GGA-PBE run on Ni3CuAl4 (space group P4/mmm), Li substituting for Ni (site 2 of 3), 1 in 12 finished: DOS near EF (about ±0.4 eV) = 0.311 states/eV per atom
GGA-PBEsol run on α-ZrSi (space group Pnma), neutral V_Zr, 32-atom cell finished: DOS near EF (about ±0.4 eV) = 0.400 states/eV per atom
GGA-PBE run on In2PSb (space group R3m), As_P, 1 in 7 finished: DOS near EF (about ±0.4 eV) = 0.072 states/eV per atom
r²SCAN run on Nb2CAl (space group R-3m), Ga substituting for Al, 25% Ga finished: DOS near EF (about ±0.4 eV) = 0.503 states/eV per atom
GGA-PBEsol run on InGaSb2 (space group C222) finished: DOS near EF (about ±0.4 eV) = 0.407 states/eV per atom
GFN1-xTB (tight binding) run on Ge6SiC (space group P3m1), Ga_Ge (site 3 of 6), 1 in 24 finished: DOS near EF (about ±0.4 eV) = 0.202 states/eV per atom
GGA-PBE run on ScTaCo2 (space group P4/mmm) finished: DOS near EF (about ±0.4 eV) = 0.817 states/eV per atom, spin polarization near the Fermi level = 22.86 %, largest local spin magnetic moment μ_spin = 1.035 μB
PBE+D3 run on Sr4Sn2BiSbP4 (space group Fmm2), Ca_Sr (next to 5 P and 1 Sn), 1 in 8 finished: DOS near EF (about ±0.4 eV) = 0.304 states/eV per atom
r²SCAN run on BaSrTa2O6 (space group P4/mmm), N_O (site 1 of 3), 1 in 24 finished: DOS near EF (about ±0.4 eV) = 0.227 states/eV per atom
GGA-PBE run on VCo4Ni3Si4 (space group Pm) finished: DOS near EF (about ±0.4 eV) = 0.821 states/eV per atom
GGA-PBE run on AuSn2 (space group Pbca) finished: DOS near EF (about ±0.4 eV) = 0.348 states/eV per atom
PBE+D3(BJ) run on Pt3S2Se4 (space group P-3m1), Al_Pt (next to 6 Se), 1 in 12 finished: DOS near EF (about ±0.4 eV) = 0.190 states/eV per atom
r²SCAN run on L10 NiFe (space group P4/mmm) finished: DOS near EF (about ±0.4 eV) = 0.558 states/eV per atom, spin polarization near the Fermi level = -55.28 %, largest local spin magnetic moment μ_spin = 2.897 μB; vs experiment: Fe0.5Ni0.5 (alloy, Fm-3m): ordered moment 2.54 μB (single crystal, for Fe, 300 K, disordered, neutron scattering)
RPBE+D3 run on In2SbAs (space group I-42d) finished: DOS near EF (about ±0.4 eV) = 0.437 states/eV per atom
r²SCAN run on PrYH6 (space group P4/mmm) (remark: doubtful) finished: DOS near EF (about ±0.4 eV) = 0.140 states/eV per atom, spin polarization near the Fermi level = 83.48 %
GGA-PBEsol run on Ti3C2Ge (space group P63/mmc), Sb substituting for Ge, 1 in 8 finished: DOS near EF (about ±0.4 eV) = 0.314 states/eV per atom